Computed values

According to ωB97M-V//r2SCAN+rVV10, HNMe2 adsorbed on bare monoclinic WO3(001) (non-dissociative adsorption, θ = 0.92 nm⁻²) has an E_slab+ads − E_slab − E_ads,free of -1.67 eV. At the r2SCAN level, MgZnO2:Mo (space group Pmc2₁) with Mo substituting 12.5% of Mg, [Mo_Mg] = 2.6×10²¹ cm⁻³ (ordered alloy, periodic array of neutral dopants, at the undoped r2SCAN lattice, site symmetry 1, no spin-orbit coupling) (remark: not checked against measurements; the host is distorted throughout the cell; another form is close in energy, and other methods may prefer it) shows a theoretical mean position of the lowest impurity band in the majority spin channel within the gap above E_VBM of 1.90 eV, a theoretical E_IB,bottom − E_V for the lowest majority-spin impurity band in the gap of 1.65 eV, a theoretical top of the lowest majority-spin impurity band in the gap above the valence band edge of 2.14 eV, an occupancy f of the lowest majority-spin impurity band (IB) in the gap of 100 %, a Mo contribution to the lowest impurity band within the band gap, majority-spin channel of 61 % and a fraction on the neighbours of Mo of the lowest majority-spin impurity band in the gap of 18 %. According to LAK on r2SCAN geometries, an O atom (bonded to 2 In and 2 Ga at 1.91 to 2.39 Å) in amorphous InGaO_x (In/Ga = 1/2) (quenched sample no. 3, free of defects) (remark: such values missed their lab check; a learned potential made the glass) has a ¹⁷O quadrupole coupling constant (C_Q) of 2.66 MHz. At the ωB97M-V/SMD//B3LYP-D4 level, the H3PO4-assisted hydrolysis of the Si–Si bond in the silicon cluster model SiH2F-SiH3 in aqueous solution (3 added explicit waters, c(etchant) = 1 mol/L, along the associative path) (remark: this method missed its lab check; the vibrations don't confirm a saddle) shows a free energy of the second transition state (Si–Si bond breaking) with respect to the isolated reactants at 25 °C of 103.7 kJ/mol. According to r2SCAN on r2SCAN+rVV10 geometries, a free-standing (001) film of 6 cation layers cut from monoclinic (P21/c) ZrO2 (2×1 cell, bare, doped with 1 Al for Zr and 1 interstitial H per 54 Å² cell, dopants in the outermost cation layer) (remark: the same calculation in r2SCAN+rVV10 missed its lab check; includes a lasting rearrangement of the host) has a segregation energy relative to the film center (negative = favorable) of -1.588 eV per Al. At the rev-vdW-DF2 level, Al–Cp bond cleavage in adsorbed Al(CH3CH(CH2)CH3)(Cp) that leaves both Al(CH3CH(CH2)CH3) and Cp bound to Al/Ru-terminated RuAl(110) (remark: this method puts whole depositions too far uphill; an adsorbate's ring lies on the surface, and has nearly left its metal) shows a surface reaction energy ΔE, each adsorbate in its own cell of -0.41 eV. According to rev-vdW-DF2, an ordered monolayer of the phosphonic acid C12H11O3P (R-PO(OH)2 → RPO3H* + H*, R = biphenyl-4-yl, H* on a surface anion) on uncoated GaN(10-10) substrate (remark: this kind of calculation missed its lab check; at one density or more, protons moved, so the layer isn't quite the equation's product) has a surface density that minimises the energy per adsorbed molecule (2.43, 3.04 and 4.06 compared) of 3.04 molecules/nm². According to HISS + transition-state theory with r2SCAN prefactors, H interstitial in 4:1:1 (In:Ga:Sn) amorphous In-Ga-Sn oxide (155-atom model no. 5) (remark: a learned potential made the glass; the activation energy is too high, to judge by measurements on In-Ga-Zn oxides) has a base-10 logarithm of the defect diffusivity in cm²/s at 100 °C in the +1 charge state of -20.5, a base-10 logarithm of the defect diffusivity in cm²/s at 200 °C in the +1 charge state of -16.5, a base-10 logarithm of the defect diffusivity in cm²/s at 300 °C in the +1 charge state of -13.8 and a base-10 logarithm of the defect diffusivity in cm²/s at 400 °C in the +1 charge state of -12.0. At the r2SCAN on HSE06 geometries level, Sc on Hf's site next to W on Hf's site in monoclinic HfO2 (space group P21/c) (charge 0, spin 1/2, about C1 symmetry, nucleus: O with 1 W at 1.98 Å, 1 Hf at 2.06 Å and 1 Sc at 2.09 Å, 1.98 Å from the atom with the most spin) shows a ¹⁷O quadrupole coupling constant of -2.60 MHz and a site spin magnetisation (Voronoi-cell integration) of 0.031 electrons. According to ωB97X-D3(BJ), the gas-phase ligand exchange MoHF5 + BH3 → MoH2F4 + BH2F (remark: a species has a lower, rearranged form) has a distance between the newly bonded Mo and H atoms in the first product of 1.64 Å, a Mayer bond order of the first product's new molybdenum–hydrogen bond of 0.93 and a Hirshfeld partial charge on the Mo atom of the first product of 0.96 e. According to r2SCAN+rVV10, a single Cr adatom on Al(100) has a shortest distance to an Al atom at the transition state of the lowest-barrier hop of 2.57 Å, a saddle-point height over the outermost atom of the clean surface, lowest-energy hopping path of 1.92 Å and an adatom spin moment magnitude (Hirshfeld) at the lowest-barrier hopping saddle point of 4.61 μB. According to r2SCAN-D4//ωB97X-D3(BJ), the gas-phase dissociative ionization e⁻ + Pt(MeCp)HMe2 → Pt(MeCp)Me2 + H⁺ + 2 e⁻ (remark: not checked against measurements) has a thermochemical threshold E_th(0 K) of 16.43 eV.